Formula, Space group, Case, Method, Result
niobium(II) sulfide (NbS), "P3m1, no. 156", "substitutional Cr impurity at the Nb site (Cr_Nb), 1 in 18", r2SCAN, DOS within ~0.4 eV of EF 0.555 states/eV per atom; spin polarization around the Fermi energy -1.45 %; total spin magnetic moment of the cell 3.519 μ_B; largest on-site spin moment 3.445 μ_B
intermetallic MnCo2Al3, "P4/mmm, no. 123", "neutral antisite Al on the Mn sublattice (Al_Mn), 24-atom cell", PBEsol, DOS within ~0.4 eV of EF 0.547 states/eV per atom; spin polarization around the Fermi energy -10.28 %; total spin magnetic moment of the cell 5.339 μ_B; largest on-site spin moment 1.893 μ_B
silver copper tin telluride (AgCuSnTe3), "P21/m, no. 11", "neutral H interstitial (H_i), 24-atom cell", r2SCAN-L, DOS within ~0.4 eV of EF 0.374 states/eV per atom
intermetallic Ag14InSn, "P4/mmm, no. 123", "neutral vacancy on the Ag sublattice (V_Ag) (site 5 of 5), 32-atom cell", r2SCAN+rVV10, DOS within ~0.4 eV of EF 0.279 states/eV per atom